Calculated properties

When a Ga atom (bonded to 4 O at 1.83 to 1.92 Å) in amorphous In-Ga-Zn oxide (In:Ga:Zn = 2:1:2) (defect-free, quenched sample 4) is calculated with LAK on r2SCAN geometries (remark: such values missed their lab check; a learned potential made the glass), the NQCC C_Q for Ga-71 is 12.5 MHz. We ran HSE06 on r2SCAN geometries on a Ga atom (bonded to 4 O; 3.96 Å from the defect) at an O vacancy (charge 0; the missing O was bonded to 1 In, 2 Ga and 1 Zn; nearest metals In at 1.2 Å, Ga at 1.7 Å, Ga at 2.3 Å, Zn at 2.6 Å and In at 3.6 Å) in amorphous phase of InGaZnO4 (270 K/ps quench) (remark: such values missed their lab check; a learned potential made the glass) and found that its NQCC C_Q for Ga-71 is 13.0 MHz. When a Ga atom (with a share of the trapped electrons; neighbours O at 1.87, 1.88 and 1.93 Å; nearest metal In at 2.56 Å; 4.06 Å from the defect) at interstitial H (charge -1; as a hydroxyl; nearest metals Zn at 2.3 Å, Ga at 2.4 Å, Zn at 2.9 Å, In at 2.9 Å and Ga at 3.0 Å) in amorphous multicomponent oxide with In, Ga and Zn cations in a mole ratio of 1:2:1 is calculated with r²SCAN (remark: such values missed their lab check; a learned potential made the glass; metals trap two of the electrons, and in HSE06 such forms are almost never as stable as charge +1; includes a lasting rearrangement of the glass), the NQCC C_Q for Ga-71 is -17.9 MHz and the quadrupole asymmetry parameter η is 0.89. When a Ga atom (bonded to 6 O at 1.97 to 2.04 Å) in amorphous In-Ga-Zn oxide (In:Ga:Zn = 3:1:2) (defect-free, quenched sample 3) is calculated with r²SCAN (remark: such values missed their lab check; a learned potential made the glass), the NQCC C_Q for Ga-71 is -6.5 MHz and the quadrupole asymmetry parameter η is 0.50. We ran HSE06 on r2SCAN geometries on a Ga atom (bonded to 5 O; to 6 O without the defect; 3.56 Å from the defect) at interstitial H (charge -1; as H on metal; nearest metals In at 1.8 Å, In at 2.5 Å, In at 2.9 Å, Zn at 3.3 Å and Zn at 3.5 Å) in amorphous multicomponent oxide with In, Ga and Zn cations in a mole ratio of 4:1:1 (remark: such values missed their lab check; a learned potential made the glass; usually not the lowest form at this charge; includes a lasting rearrangement of the glass) and found that its NQCC C_Q for Ga-71 is -19.2 MHz. We ran LAK on r2SCAN geometries on a Ga atom (bonded to 5 O; 3.51 Å from the defect) at an O vacancy (charge +2; the missing O was bonded to 3 Ga; nearest metals Ga at 2.4 Å, Ga at 2.5 Å, Ga at 2.6 Å, Ga at 3.5 Å and Ga at 3.5 Å) in amorphous Ga2O3 (remark: such values missed their lab check; a learned potential made the glass; includes a lasting rearrangement of the glass) and found that its NQCC C_Q for Ga-71 is 15.8 MHz. When a Ga atom (neighbours O at 1.82, 1.89, 1.98 and 2.05 Å; H at 1.66 Å; nearest metal Ga at 2.98 Å; 1.66 Å from the defect) at an O vacancy holding one H (charge +1; as H on metal; the missing O was bonded to 3 In and 1 Ga; nearest metals Ga at 1.9 Å, In at 2.2 Å, In at 2.5 Å, In at 2.8 Å and In at 3.2 Å) in non-crystalline In-Ga oxide of metal composition In:Ga = 1:1 is calculated with LAK on r2SCAN geometries (remark: such values missed their lab check; a learned potential made the glass), the NQCC C_Q for Ga-71 is -15.4 MHz and the quadrupole asymmetry parameter η is 0.46. We ran r²SCAN on a Ga atom (neighbours O at 1.81, 1.84 and 1.92 Å; H at 1.57 Å; nearest metal Zn at 2.94 Å; 1.57 Å from the defect) at an O vacancy holding one H (charge -1; as H on metal; the missing O was bonded to 2 Ga and 1 Zn; nearest metals Ga at 1.4 Å, Zn at 1.5 Å, Ga at 2.1 Å, Zn at 3.1 Å and Ga at 3.3 Å) in non-crystalline Ga-Zn oxide of metal composition Ga:Zn = 2:1 (remark: such values missed their lab check; a learned potential made the glass; metals trap two of the electrons, and in HSE06 such forms are almost never as stable as charge +1) and found that its NQCC C_Q for Ga-71 is -22.7 MHz and its quadrupole asymmetry parameter η is 0.69. When a Ga atom (bonded to 5 O; 3.28 Å from the defect) at interstitial H (charge -1; as a hydroxyl; nearest metals In at 2.7 Å, In at 2.7 Å, In at 2.7 Å, Ga at 2.8 Å and In at 3.2 Å) in non-crystalline In-Ga oxide of metal composition In:Ga = 3:1 is calculated with HSE06 on r2SCAN geometries (remark: such values missed their lab check; a learned potential made the glass; metals trap two of the electrons, and in HSE06 such forms are almost never as stable as charge +1; includes a lasting rearrangement of the glass), the NQCC C_Q for Ga-71 is -20.3 MHz. When a Ga atom (bonded to 4 O; 3.73 Å from the defect) at an O vacancy holding two H (charge +2; as one H on metal and a hydroxyl; the missing O was bonded to 4 Zn; nearest metals Zn at 2.0 Å, Zn at 2.3 Å, Zn at 2.3 Å, Zn at 2.3 Å and Zn at 3.5 Å) in amorphous multicomponent oxide with In, Ga and Zn cations in a mole ratio of 1:1:4 is calculated with LAK on r2SCAN geometries (remark: such values missed their lab check; a learned potential made the glass), the NQCC C_Q for Ga-71 is 16.2 MHz. We ran LAK on r2SCAN geometries on a Ga atom (bonded to 5 O; 3.19 Å from the defect) at interstitial H (charge -1; as H on metal; nearest metals In at 1.8 Å, Ga at 2.7 Å, Ga at 2.7 Å, Zn at 2.8 Å and Zn at 2.9 Å) in amorphous multicomponent oxide with In, Ga and Zn cations in a mole ratio of 1:3:2 (remark: such values missed their lab check; a learned potential made the glass; usually not the lowest form at this charge) and found that its NQCC C_Q for Ga-71 is 15.2 MHz. When a Ga atom (neighbours O at 1.82, 1.85 and 1.87 Å; H at 1.59 Å; nearest metal Zn at 3.03 Å; 1.59 Å from the defect) at an O vacancy holding one H (charge -1; as H on metal; the missing O was bonded to 1 In, 1 Ga and 2 Zn; nearest metals In at 1.9 Å, Ga at 1.9 Å, Zn at 2.4 Å, Zn at 2.4 Å and Zn at 3.4 Å) in amorphous In-Ga-Zn oxide (In:Ga:Zn = 2:1:3) is calculated with r²SCAN (remark: such values missed their lab check; a learned potential made the glass; it may ionize in a larger cell; metals trap two of the electrons, and in HSE06 such forms are almost never as stable as charge +1), the NQCC C_Q for Ga-71 is 13.5 MHz and the quadrupole asymmetry parameter η is 0.66. When a Ga atom (bonded to 6 O at 1.90 to 2.16 Å) in amorphous In-Ga-Zn oxide (In:Ga:Zn = 1:4:1) (defect-free, quenched sample 2) is calculated with r2SCAN with semicore states (remark: such values missed their lab check; a learned potential made the glass), the NQCC C_Q for Ga-71 is -22.6 MHz. When a Ga atom (bonded to 4 O at 1.80 to 1.86 Å) (the higher in coupling of 2 such) in non-crystalline Ga-Zn oxide of metal composition Ga:Zn = 1:1 (pristine structure from quench run 1) is calculated with HSE06 on r2SCAN geometries (remark: such values missed their lab check; a learned potential made the glass; the sign means little, as η is near 1), the NQCC C_Q for Ga-71 is 14.4 MHz. We ran LAK on r2SCAN geometries on a Ga atom (bonded to 4 O at 1.81 to 1.89 Å) (the lower in coupling of 2 such) in amorphous In-Ga-Zn oxide (In:Ga:Zn = 2:2:1) (defect-free, quenched sample 6) (remark: such values missed their lab check; a learned potential made the glass) and found that its NQCC C_Q for Ga-71 is 16.0 MHz. We ran HSE06 on r2SCAN geometries on a Ga atom (with a share of the trapped electrons; neighbours O at 1.84, 1.86 and 1.90 Å; nearest metal Zn at 2.55 Å; 1.73 Å from the defect) at an O vacancy (charge 0; the missing O was bonded to 1 In, 1 Ga and 2 Zn; nearest metals Ga at 1.7 Å, Zn at 1.7 Å, In at 1.8 Å, Zn at 2.3 Å and In at 3.4 Å) in amorphous In-Ga-Zn oxide (In:Ga:Zn = 1:1:2) (remark: such values missed their lab check; a learned potential made the glass) and found that its NQCC C_Q for Ga-71 is -10.7 MHz and its quadrupole asymmetry parameter η is 0.52. We ran HSE06 on r2SCAN geometries on a Ga atom (bonded to 4 O; 2.91 Å from the defect) at an O vacancy holding one H (charge +1; as H on metal; the missing O was bonded to 1 In and 3 Ga; nearest metals Ga at 2.0 Å, In at 2.3 Å, Ga at 2.4 Å, Ga at 2.9 Å and In at 3.6 Å) in amorphous In-Ga oxide (In:Ga = 1:5) (remark: such values missed their lab check; a learned potential made the glass) and found that its NQCC C_Q for Ga-71 is 13.5 MHz. We ran r²SCAN on a Ga atom (bonded to 4 O at 1.79 to 1.90 Å) (the higher in coupling of 2 such) in amorphous multicomponent oxide with In, Ga and Zn cations in a mole ratio of 3:1:1 (pristine structure from quench run 4) (remark: such values missed their lab check; a learned potential made the glass) and found that its NQCC C_Q for Ga-71 is 19.1 MHz and its quadrupole asymmetry parameter η is 0.58. We ran r²SCAN on a Ga atom (bonded to 4 O; 2.88 Å from the defect) at interstitial H (charge -1; as a hydroxyl; nearest metals In at 2.4 Å, In at 2.5 Å, Ga at 2.9 Å, Ga at 2.9 Å and In at 3.1 Å) in amorphous In-Ga-Zn oxide (In:Ga:Zn = 4:2:3) (remark: such values missed their lab check; a learned potential made the glass; it may ionize in a larger cell; metals trap two of the electrons, and in HSE06 such forms are almost never as stable as charge +1; includes a lasting rearrangement of the glass) and found that its NQCC C_Q for Ga-71 is 21.8 MHz and its quadrupole asymmetry parameter η is 0.43. When a Ga atom (bonded to 4 O and 1 H; to 4 O without the defect; 1.83 Å from the defect) at interstitial H (charge -1; as H on metal; nearest metals Zn at 1.6 Å, Ga at 1.8 Å, In at 3.0 Å, In at 3.2 Å and Zn at 3.3 Å) in amorphous multicomponent oxide with In, Ga and Zn cations in a mole ratio of 2:1:1 is calculated with HSE06 on r2SCAN geometries (remark: such values missed their lab check; a learned potential made the glass; usually not the lowest form at this charge), the NQCC C_Q for Ga-71 is 25.2 MHz. When a Ga atom (bonded to 4 O; 2.88 Å from the defect) at interstitial H (charge -1; as a hydroxyl; nearest metals Zn at 2.3 Å, Zn at 2.4 Å, Ga at 2.6 Å, Ga at 2.6 Å and Ga at 2.9 Å) in non-crystalline Ga-Zn oxide of metal composition Ga:Zn = 1:2 is calculated with r²SCAN (remark: such values missed their lab check; a learned potential made the glass; metals trap two of the electrons, and in HSE06 such forms are almost never as stable as charge +1), the NQCC C_Q for Ga-71 is -22.9 MHz and the quadrupole asymmetry parameter η is 0.73. We ran LAK on r2SCAN geometries on a Ga atom (bonded to 5 O at 1.86 to 2.08 Å) in non-crystalline In-Ga oxide of metal composition In:Ga = 1:2 (pristine structure from quench run 2) (remark: such values missed their lab check; a learned potential made the glass) and found that its NQCC C_Q for Ga-71 is -15.7 MHz. We ran LAK on r2SCAN geometries on a Ga atom (bonded to 4 O at 1.82 to 1.86 Å) (the highest in coupling of 3 such) in amorphous Ga-Zn oxide (Ga:Zn = 5:1) (defect-free, quenched sample 1) (remark: such values missed their lab check; a learned potential made the glass) and found that its NQCC C_Q for Ga-71 is 10.0 MHz.